TiTaO4 (Cmm2) | HSE06 | density of states N(E) averaged over approximately EF ± 0.4 eV 0.006 states/eV per atom | highest spin moment of any atom 0.730 μB
YScZn6 (P4/mmm), Ag incorporated on the Zn sublattice (next to 2 Sc, 2 Y and 10 Zn), 1 in 24 | r2SCAN+SOC | density of states N(E) averaged over approximately EF ± 0.4 eV 0.266 states/eV per atom
Ti2Co3Ni (R-3m), Mn incorporated on the Ti sublattice, 1 in 8 | HSE06 (remark: doubtful: the cells may be in different spin or electronic states, so their differences needn't come from the stated change) | density of states N(E) averaged over approximately EF ± 0.4 eV 0.479 states/eV per atom
La2YSb2 (P4/mbm) | HSE06 | density of states N(E) averaged over approximately EF ± 0.4 eV 0.665 states/eV per atom
Sc4RhPdGa2 (R-3m), Y incorporated on the Sc sublattice (next to 4 Ga, 3 Pd and 1 Rh), 1 in 16 | PBEsol | density of states N(E) averaged over approximately EF ± 0.4 eV 0.648 states/eV per atom
BaSc4Al5 (P4/mmm), Zn incorporated on the Al sublattice (site 3 of 3), 1 in 20 | HSE06 | density of states N(E) averaged over approximately EF ± 0.4 eV 0.440 states/eV per atom
TiNbC2 (P4/mmm) | r2SCAN | density of states N(E) averaged over approximately EF ± 0.4 eV 0.279 states/eV per atom
Pd5HgSe (P4/mmm) | vdW-DF | density of states N(E) averaged over approximately EF ± 0.4 eV 0.371 states/eV per atom
La12Y3Sc (P4/mmm), neutral Y vacancy (site 2 of 2), 32-atom cell | SG4 | density of states N(E) averaged over approximately EF ± 0.4 eV 1.607 states/eV per atom
Nb2MoSe2Te4 (P3m1), S incorporated on the Te sublattice (site 3 of 4), 1 in 16 | OFR2 (remark: doubtful: the cells may differ in a second way, such as a distortion that only some of them made, so their differences needn't come from the stated change) | density of states N(E) averaged over approximately EF ± 0.4 eV 0.595 states/eV per atom
MoNi2 (P6/mmm), Pt substituting for Ni, 1 in 24 | HSEsol | density of states N(E) averaged over approximately EF ± 0.4 eV 0.623 states/eV per atom
Mg2LaPd (Cmcm) | LDA (VWN) | density of states N(E) averaged over approximately EF ± 0.4 eV 0.610 states/eV per atom
Sc2CuGa2 (C2/m) | MVS | density of states N(E) averaged over approximately EF ± 0.4 eV 0.528 states/eV per atom
PtAl4Si (R-3m), neutral Pt vacancy, 24-atom cell | PBEsol | density of states N(E) averaged over approximately EF ± 0.4 eV 0.343 states/eV per atom
InAl5 (P2/m) | PBEsol (remark: doubtful) | density of states N(E) averaged over approximately EF ± 0.4 eV 0.370 states/eV per atom
Y2Co3Ge (P6_3/mmc), neutral Co antisite on the Ge site, 36-atom cell | r2SCAN+rVV10 | density of states N(E) averaged over approximately EF ± 0.4 eV 0.729 states/eV per atom | spin polarization P close to the Fermi level -36.32 % | total spin magnetic moment of the cell 21.92 μB | highest spin moment of any atom 1.747 μB
FeSi2 (P4/mmm) | PBEsol+SOC | density of states N(E) averaged over approximately EF ± 0.4 eV 0.407 states/eV per atom
ScPd9Ag2 (P4/mmm), neutral Ag antisite on the Pd site (site 1 of 4), 24-atom cell | OFR2 | density of states N(E) averaged over approximately EF ± 0.4 eV 0.783 states/eV per atom
GeSiC (P1), neutral H interstitial, 48-atom cell | vdW-DF3-opt2 | density of states N(E) averaged over approximately EF ± 0.4 eV 0.107 states/eV per atom
Y5Si3 (P6_3/mcm), K incorporated on the Y sublattice (15-fold site), 1 in 20 | r2SCAN+SOC | density of states N(E) averaged over approximately EF ± 0.4 eV 0.568 states/eV per atom
tantalum diselenide (P-6m2), Bi incorporated on the Se sublattice (site 3 of 4), 1 in 24 | HSE06+D3(BJ) | density of states N(E) averaged over approximately EF ± 0.4 eV 0.547 states/eV per atom
ordered PtSe1.5Te0.5 (P1), neutral Pt vacancy (next to 3 Se and 3 Te), 36-atom cell | HISS | density of states N(E) averaged over approximately EF ± 0.4 eV 0.162 states/eV per atom
Pt6AuIn (P4/mmm) | WC | density of states N(E) averaged over approximately EF ± 0.4 eV 0.872 states/eV per atom
SrPd2SnAs (Cmme), Pb substituting for As, 1 in 6 | HSE06 | density of states N(E) averaged over approximately EF ± 0.4 eV 0.375 states/eV per atom
MoCo4 (C2/m) | r2SCAN+rVV10 | density of states N(E) averaged over approximately EF ± 0.4 eV 0.852 states/eV per atom | spin polarization P close to the Fermi level -61.19 % | highest spin moment of any atom 1.566 μB
CaLa2Si2 (P4/mbm), Ge incorporated on the Si sublattice, 1 in 12 | SG4 | density of states N(E) averaged over approximately EF ± 0.4 eV 0.606 states/eV per atom
Ti3Nb2C4 (C2/m) | HSE06 | density of states N(E) averaged over approximately EF ± 0.4 eV 0.276 states/eV per atom
Mn5Si3-type Zr5Si3 (P63/mcm), Zn substituting for Si, 1 in 12 | HSE03 | density of states N(E) averaged over approximately EF ± 0.4 eV 0.423 states/eV per atom
Ag5InSn (P4/mmm), Ge incorporated on the Sn sublattice, 1 in 4 | optB88-vdW (remark: doubtful) | density of states N(E) averaged over approximately EF ± 0.4 eV 0.360 states/eV per atom
layered perovskite Sr2RuO4 (I4/mmm), Bi substituting for Ru, 1 in 5 | HSE06 (remark: doubtful: the cell isn't fully relaxed) | density of states N(E) averaged over approximately EF ± 0.4 eV 0.151 states/eV per atom
hafnium monoxide (P-62m) | SOGGA11 | density of states N(E) averaged over approximately EF ± 0.4 eV 0.047 states/eV per atom
Ag3Te2 (P2) | HSE06 | density of states N(E) averaged over approximately EF ± 0.4 eV 0.415 states/eV per atom